First-principles data

Compound  Symmetry  Case  Method  Result
Mg2H2O3  -  sheet, +0.75% biaxial strain in its plane  HSE06@PBE  ionization energy 5.14 eV
cubic BaCl2  No. 225  -  PBE0@PBE  computed smallest direct gap 7.710 eV